Calculated properties

At the DFT (LDA) level, CdCu2GeS3Se in Cm (remark: doubtful: it includes the strain energy of another functional's geometry) shows a formation energy per atom of -0.46 eV/atom.

At the DFT-PBEsol level, titanium-site nickel (Ni_Ti) in titanium nitride (TiN) (1 out of 16) shows an electronic DOS in a window of about ±0.4 eV centered on the Fermi energy of 0.453 states/eV per atom, a spin polarization near the Fermi level of -12.09 %, a total magnetization of the cell of 1.44 Bohr magnetons and a highest spin moment of any atom of 1.046 Bohr magnetons.

At the DFT (r2SCAN) level, a (100) slab of Mg-Ga-Al compound Mg2GaAl2 in P2/m (film thickness 13.0 Å) shows a vacuum work function of 3.71 eV.

According to TPSS, a neutral platinum-site vacancy (V_Pt) (next to 6 Al and 3 Hf) in Hf-Pt-Al compound HfPtAl in P31m (vs. pure elements, 27 atoms/cell) (remark: doubtful: it includes the strain energy of another functional's geometry) has a defect formation energy of 3.34 eV.